At the HSE06 hybrid DFT level, the MnSeO4·5H2O(1 0 0) surface (space group No. 2) (O termination above H and SeO2H2, from the bulk band edges) shows an EA of 3.36 eV.

According to r2SCAN meta-GGA, the MoPt2-type WPt2(1 1 0) surface (WPt2 termination above WPt2) has a direction-averaged surface stress (tensile positive) of 4.2 N/m.